compound; symmetry; case; functional; remark; result
β-zirconium monosilicide (110) surface; -; 14.0 Å film; DFT-PBE; doubtful: it includes the strain energy of another functional's geometry; γ_surf 2.39 J/m^2
Si5C (100) surface; No. 119; 7.1 Å film, hydrogen-capped; DFT (LDA); doubtful: it includes the strain energy of another functional's geometry; surface energy referenced to the bulk and molecular H2 -0.418 J/m^2
In3GaO6; R3; Cl substituting for O (site 2 of 2), 1 in 24; DFT-PBE; -; "calculated maximum gap around the Fermi energy 0.920 eV; calculated energy gap between occupied and unoccupied states 0.000 eV"
BaHgO2; R-3m; (11-20) surface, 4.2 Å film; HSE06@PBE; -; IP 5.85 eV